crystal & symmetry & theory & result \\
\hline
RbK4CuO2Se & P4/mmm & MACE-MPA-0 (machine-learned potential) & Voigt–Reuss–Hill shear modulus 10.14 GPa; Hill Young's modulus E_H 26.41 GPa; single-crystal elastic constant C11 39.04 GPa; single-crystal elastic constant C12 7.38 GPa; single-crystal elastic constant C13 13.40 GPa; single-crystal elastic constant C33 60.07 GPa \\
BaCuF4 & P4/mbm & SevenNet-l3i5 (machine-learned potential) & Voigt–Reuss–Hill shear modulus 18.02 GPa; Hill Young's modulus E_H 48.69 GPa; polycrystalline Poisson's ratio ν (Hill average) 0.351; isotropic aggregate V_P 4.166 km/s; transverse elastic wave velocity in the polycrystal 1.995 km/s; θ_D^el 260.1 K \\
Mg8Sn3Ge & Pm-3m & DFT-PBEsol & Voigt–Reuss–Hill shear modulus 29.08 GPa; Hill Young's modulus E_H 71.93 GPa; highest zone-center phonon frequency of the computed cell 293.2 cm⁻¹; energy of mixing ΔE_mix (reference states: Mg2Ge and Mg2Sn, both in space group Fm-3m) 11.07 meV atom⁻¹; polycrystalline Poisson's ratio ν (Hill average) 0.237; isotropic aggregate V_P 4.891 km/s \\
Hf2TiFe6Sn3 & Immm & PET-OMat-S (machine-learned potential) & Voigt–Reuss–Hill shear modulus 103.7 GPa; Hill Young's modulus E_H 260.1 GPa; highest zone-center phonon frequency of the computed cell 268.6 cm⁻¹; energy of mixing ΔE_mix (reference states: TiFe2Sn and HfFe2Sn, both in space group Fm-3m) 4.705 meV atom⁻¹; polycrystalline Poisson's ratio ν (Hill average) 0.254; isotropic aggregate V_P 5.488 km/s \\